{"formula": "am-InGaZnO4", "case": "Ga atom (bonded to 5 O; 3.93 Å from the defect) at an O vacancy (charge +2; the missing O was bonded to 3 In and 1 Ga; nearest metals Ga at 2.2 Å, In at 2.2 Å, In at 2.3 Å, In at 2.6 Å and Ga at 3.4 Å)", "xc": "HSE06 on r²SCAN geometries", "remark": "such values missed their lab check; a learned potential made the glass", "gallium-71 quadrupolar coupling C_Q [MHz]": 8.1}